DFT results

We ran PBE on the TaNbO5(100) surface (space group Pmn2_1) (t_film = 5.8 Å) and found that its VBM depth below vacuum is 5.98 eV.
When Zn replacing In in CuAu-ordered AlInAs2 (1-in-8 replacement) is calculated with optB88-vdW, the calculated largest energy gap near the Fermi level is 0.894 eV and the calculated energy separation between the highest filled and lowest empty states is 0.000 eV.
We ran PBEsol on the (100) surface plane of yttrium orthoniobate (YNbO4) (space group P2_1) (t_film = 15.6 Å) (remark: doubtful: it includes the strain energy of another functional's geometry) and found that its surface energy is 1.05 J m⁻².
When BiSbSeTe2 (space group P2/m) is calculated with optB88-vdW, the calculated bandgap is 0.19 eV.
When the CoFe(010) surface (space group Cmmm) (t_film = 10.0 Å) is calculated with PBEsol, the WF is 5.03 eV.
We ran PW91 on FeCo2 (space group P-3m1) and found that its calculated bandgap is 0.00 eV.
When the (10-10) surface plane of palladium ditelluride (PdTe2) (space group P-3m1) (t_film = 7.1 Å) is calculated with rev-vdW-DF2, the WF is 5.00 eV.
When Y3TlZnAs2P2 (space group Cmm2) is calculated with rev-vdW-DF2, the m_e* is 0.72 m0.